DFT results

rev-vdW-DF2 run on cyclo[C(CH(CH2)2)CCHC(CH3)(O)CCH]* + O* → cyclo[C(CH(CH)(CH2))CCHC(CH3)(O)CCH]* + OH* on Ru(10-15) finished: dTS(C-H), breaking bond = 1.50 Å, length of the forming H-O bond in the transition state = 1.22 Å, magnitude of the imaginary vibrational wavenumber at the saddle point, slab kept rigid = 1726 cm⁻¹, net Bader charge of the adsorbate at the transition state = -2.33 e, change in forward activation energy on including zero-point energy = -0.12 eV